First-principles data

Ruddlesden–Popper NaSmTiO4 in P4/nmm
functional: r2SCAN
clamped-ion dielectric permittivity ε(∞): 4.15
phonon contribution to the static permittivity: 20.8
real part of the refractive index: 2.04
optical birefringence: 0.092
sub-bandgap reflectance: 0.117
electronic contribution to the polarizability: 10.8 Å³ per formula unit

YAgSiS4 in P21/m
functional: HSE06
clamped-ion dielectric permittivity ε(∞): 5.22
real part of the refractive index: 2.29
optical birefringence: 0.147
sub-bandgap reflectance: 0.153
electronic contribution to the polarizability: 22.1 Å³ per formula unit

MgGeF6 in Fm-3m
functional: HSE06
clamped-ion dielectric permittivity ε(∞): 1.85
real part of the refractive index: 1.36
optical birefringence: 0.000
sub-bandgap reflectance: 0.023
electronic contribution to the polarizability: 5.61 Å³ per formula unit

gaudefroyite (Ca4Mn3O3(BO3)3(CO3))
functional: r²SCAN+U and HSE06
clamped-ion dielectric permittivity ε(∞): 3.40
phonon contribution to the static permittivity: 6.30
real part of the refractive index: 1.84
optical birefringence: 0.091
sub-bandgap reflectance: 0.088
electronic contribution to the polarizability: 30.5 Å³ per formula unit
experimental value: refractive index = 2.02 (gaudefroyite, at 589 nm, along c)

SbP3O9 in Cc
functional: HSE06
clamped-ion dielectric permittivity ε(∞): 2.65
real part of the refractive index: 1.63
optical birefringence: 0.059
sub-bandgap reflectance: 0.057
electronic contribution to the polarizability: 16.4 Å³ per formula unit

Ba2YScO5 in Cmc21
functional: HSE06
clamped-ion dielectric permittivity ε(∞): 3.73
real part of the refractive index: 1.93
optical birefringence: 0.043
sub-bandgap reflectance: 0.101
electronic contribution to the polarizability: 17.0 Å³ per formula unit

La2Si2O7 in P21/c
functional: r2SCAN
clamped-ion dielectric permittivity ε(∞): 3.21
phonon contribution to the static permittivity: 8.04
real part of the refractive index: 1.79
optical birefringence: 0.074
sub-bandgap reflectance: 0.081
electronic contribution to the polarizability: 16.2 Å³ per formula unit
experimental value: La2Si2O7 (phase not stated): refractive index = 1.762 (at 589 nm, greatest principal value)

Zn2TaMoO6 in P21/m
functional: r²SCAN+U and HSE06
clamped-ion dielectric permittivity ε(∞): 5.23
phonon contribution to the static permittivity: 71.2
real part of the refractive index: 2.29
optical birefringence: 0.132
sub-bandgap reflectance: 0.153
electronic contribution to the polarizability: 15.3 Å³ per formula unit

Pb2PdCl6 in P21/c
functional: r²SCAN and r²SCAN+rVV10
clamped-ion dielectric permittivity ε(∞): 5.08
phonon contribution to the static permittivity: 17.1
real part of the refractive index: 2.25
optical birefringence: 0.108
sub-bandgap reflectance: 0.148
electronic contribution to the polarizability: 31.1 Å³ per formula unit

CuS3O9 in Cc
functional: r²SCAN and HSE06
clamped-ion dielectric permittivity ε(∞): 2.59
phonon contribution to the static permittivity: 2.88
real part of the refractive index: 1.61
optical birefringence: 0.081
sub-bandgap reflectance: 0.055
electronic contribution to the polarizability: 14.7 Å³ per formula unit

BaMg2OsH8 in P42/mmc
functional: HSE06
clamped-ion dielectric permittivity ε(∞): 4.14
real part of the refractive index: 2.04
optical birefringence: 0.087
sub-bandgap reflectance: 0.116
electronic contribution to the polarizability: 16.3 Å³ per formula unit

InGaO3 in R-3
functional: HSE06
clamped-ion dielectric permittivity ε(∞): 4.06
real part of the refractive index: 2.01
optical birefringence: 0.028
sub-bandgap reflectance: 0.113
electronic contribution to the polarizability: 6.70 Å³ per formula unit